Relaxed structures from a DFT study of Si3Ge (P-4m2) with Se on 2.08% of the Si sites (7.5×10²⁰ cm⁻³); ordered alloy, periodic array of neutral dopants, site beside 2 Si and 2 Ge, at the undoped r2SCAN lattice

They can include metastable forms, forms that only their symmetry keeps from distorting, and reference structures, such as a clean host or a free molecule. Many lattices were held, and may come from another functional.

A doped cell (16 Ge, 1 Se and 47 Si atoms), relaxed in r2SCAN on the undoped crystal's lattice:
64
Lattice="0 0 -10.9852 7.7711 7.7711 5.4926 7.7711 -7.7711 -5.4926" pbc="T T T"
Si 5.822 -3.883 -12.388
Si 9.714 -3.727 -12.291
Ge 7.747 -3.885 -10.969
Si 7.772 -5.828 -9.575
Si 3.888 -1.949 -9.583
Si 7.77 -1.937 -9.576
Si 11.658 -1.937 -9.576
Si 7.781 1.943 -9.585
Si 11.647 1.943 -9.585
Si 5.828 -5.828 -8.238
Si 5.824 -1.938 -8.239
Si 9.714 -1.942 -8.24
Se 1.943 1.943 -8.239
Si 5.861 1.943 -8.223
Si 9.714 1.943 -8.239
Si 13.567 1.943 -8.223
Si 5.822 -3.884 -6.901
Si 9.714 -3.886 -6.903
Si 5.834 -0.002 -6.895
Si 9.714 0 -6.898
Si 13.593 -0.002 -6.895
Si 5.834 3.888 -6.895
Si 9.714 3.885 -6.898
Si 1.943 -0.159 -6.798
Ge 3.886 -3.885 -5.493
Ge 7.77 -3.861 -5.509
Ge 11.657 -3.861 -5.509
Ge 3.91 -0.001 -5.476
Ge 7.776 0.004 -5.493
Ge 11.652 0.004 -5.493
Ge 15.518 -0.001 -5.476
Ge 3.91 3.886 -5.476
Ge 7.776 3.881 -5.493
Ge 11.652 3.881 -5.493
Si 7.612 -5.828 -4.187
Si 3.887 -1.949 -4.084
Si 7.769 -1.937 -4.09
Si 11.659 -1.937 -4.09
Si 3.885 1.943 -4.082
Si 7.771 1.943 -4.087
Si 11.656 1.943 -4.087
Si 7.769 5.822 -4.09
Si 9.714 -1.91 -2.762
Si 9.714 5.796 -2.762
Si 1.943 -1.943 -2.747
Si 5.833 -1.947 -2.746
Si 1.943 1.943 -2.746
Si 5.829 1.943 -2.746
Si 9.714 1.943 -2.746
Si 5.833 5.833 -2.746
Si 1.943 0.001 -1.41
Si 5.835 -0.002 -1.409
Si 9.714 0.01 -1.4
Si 13.593 -0.002 -1.409
Si 5.835 3.887 -1.409
Si 9.714 3.876 -1.4
Ge 3.886 -0.024 -0.017
Ge 7.77 -0.001 0
Ge 11.657 -0.001 0
Ge 7.77 3.886 0
Si 4.044 1.943 1.305
Si 7.77 5.822 1.409
Si 5.824 5.824 2.746
Ge 7.77 7.747 5.476

A doped cell (16 Ge, 1 Se and 47 Si atoms), relaxed in r2SCAN on the undoped crystal's lattice:
64
Lattice="0 0 -10.9852 7.7711 7.7711 5.4926 7.7711 -7.7711 -5.4926" pbc="T T T"
Se 7.771 -5.828 -15.052
Si 5.826 -3.869 -12.371
Si 9.716 -3.869 -12.371
Ge 7.771 -3.885 -10.978
Ge 7.771 -0.001 -10.983
Si 7.771 -5.828 -9.583
Si 3.879 -1.934 -9.581
Si 7.771 -1.943 -9.578
Si 11.663 -1.934 -9.581
Si 3.905 1.943 -9.592
Si 7.771 1.943 -9.581
Si 11.637 1.943 -9.592
Si 5.828 -5.828 -8.252
Si 1.946 -1.943 -8.234
Si 5.823 -1.936 -8.246
Si 9.719 -1.936 -8.246
Si 13.596 -1.943 -8.234
Si 5.832 1.943 -8.237
Si 9.71 1.943 -8.237
Si 2.081 1.943 -8.138
Si 13.461 1.943 -8.138
Si 5.798 -3.886 -6.923
Si 9.744 -3.886 -6.923
Si 1.945 -0.017 -6.879
Si 5.826 -0.001 -6.897
Si 9.716 -0.001 -6.897
Si 13.597 -0.017 -6.879
Si 5.826 3.887 -6.897
Si 9.716 3.887 -6.897
Ge 7.771 -3.705 -5.62
Ge 0 0 -5.486
Ge 3.892 -0.005 -5.486
Ge 7.771 0.009 -5.496
Ge 11.65 -0.005 -5.486
Ge 3.892 3.89 -5.486
Ge 7.771 3.877 -5.496
Ge 11.65 3.89 -5.486
Si 3.892 -1.952 -4.089
Si 11.65 -1.952 -4.089
Si 7.771 -1.913 -4.067
Si 3.889 1.943 -4.091
Si 7.771 1.943 -4.084
Si 11.653 1.943 -4.091
Si 7.771 5.799 -4.067
Si 1.943 1.943 -2.759
Si 5.825 -1.942 -2.741
Si 9.718 -1.942 -2.741
Si 5.828 1.943 -2.744
Si 9.714 1.943 -2.744
Si 1.973 0 -1.431
Si 5.832 0.002 -1.403
Si 9.71 0.002 -1.403
Si 13.569 0 -1.431
Si 5.832 3.884 -1.403
Si 9.71 3.884 -1.403
Ge 3.889 0.001 -0.003
Ge 11.653 0.001 -0.003
Ge 3.889 3.884 -0.003
Ge 7.771 3.887 0.003
Ge 11.653 3.884 -0.003
Si 7.771 5.829 1.407
Si 5.823 5.821 2.74
Si 9.719 5.821 2.74
Ge 7.771 7.59 5.366
